Computed values

With r2SCAN meta-GGA, we obtain for a neutral Nb-on-Ta antisite in HfTaNb (P3m1) (27-atom cell) a mean radial displacement of the defect's first coordination shell (positive outward) of 0.003 Å and a largest host-atom relaxation distance of 0.018 Å.
Calculations on a neutral He interstitial in AuInSn (F-43m) (24-atom cell) with r2SCAN meta-GGA yield a largest host-atom relaxation distance of 0.027 Å.
Calculations on a neutral vanadium-on-Fe antisite (site 2 of 6) in V-Fe-Ir compound VFe₁₄Ir (Cmmm, #65) (32-atom supercell, elemental reference states) with DFT (PBEsol) (remark: doubtful) yield a defect formation enthalpy ΔHf of -0.51 eV.
With HSE06 hybrid DFT, we obtain for a neutral H interstitial in Y8Si3Te3Se (R-3m) (30-atom cell) a D(E) averaged from about 0.4 eV below to about 0.4 eV above EF of 0.304 states/eV per atom.
With MS-B86bl, we obtain for a (1 0 1)-oriented L10 VRh surface (6.5 Å slab) a surface energy per unit area of 2.55 J m-2.
With DFT (PBEsol), we obtain for a (110)-oriented slab of ruthenium platinum phosphide RuPtP (thickness ≈ 8 Å) a lattice parameter along the a axis of 3.924 Å, a b-axis lattice constant of 5.549 Å, a mean nearest-neighbour distance of 2.340 Å and a distance between the outermost atomic planes of 5.876 Å.
With r2SCAN+SOC, we obtain for Ge replacing As (3-fold site) in molybdenum nickel arsenide MoNiAs (P6̄2m, #189) (site fraction 1/9) a D(E) averaged from about 0.4 eV below to about 0.4 eV above EF of 0.664 states/eV per atom.
With HSE06 hybrid DFT, we obtain for the silver palladium oxide Ag₂PdO₂ (C2/m, #12) a minimum interatomic distance of 2.004 Å.
Calculations on ScHf₂NiCu₂Al₃ (Amm2, #38) with r2SCAN+rVV10 yield a theoretical VBM–CBM gap of 0.00 eV.
Calculations on a (1 0 0)-oriented Cd₂SeTe surface (P4/nmm, #129) (6.2 Å slab) with DFT (PBEsol) (remark: doubtful) yield a D(E) averaged from about 0.2 eV below to about 0.2 eV above EF of 0.366 states/eV per atom.
Calculations on Zr₆CO₂ (P3̄1m, #162) with N12 (remark: doubtful: it includes the strain energy of another functional's geometry) yield an E_form of -1.41 eV/atom.
With PET-MAD-S 1.6 (machine-learned potential), we obtain for the strontium platinum germanide Sr₃Pt₄Ge₂ (C2/m, #12) a volume per atom of 23.4 A^3/atom.
With HSE06 hybrid DFT, we obtain for the (0 1 0) facet of Sc-Zn-Al compound Sc₆ZnAl₅ (Cmmm, #65) (21.2 Å slab) a D(E) averaged from about 0.2 eV below to about 0.2 eV above EF of 0.339 states/eV per atom.
Calculations on Hf replacing Y in Y-Co-In compound Y₂CoIn₈ (Cmmm, #65) (site fraction 1/6) with DFT (PBEsol) yield a D(E) averaged from about 0.4 eV below to about 0.4 eV above EF of 0.408 states/eV per atom.
Calculations on As replacing Sb (site 3 of 4) in indium aluminum antimonide In₅Al₂Sb₇ (Imm2, #44) (site fraction 1/14) with r2SCAN meta-GGA yield a substitution energy of -0.25 eV.
Calculations on the (101̄0) facet of hafnium iridium gallium germanide Hf₃Ir₃GaGe₂ (P6̄2m, #189) (22.5 Å slab) with PET-OMAD-S (machine-learned potential) yield a surface energy per unit area of 2.41 J m-2.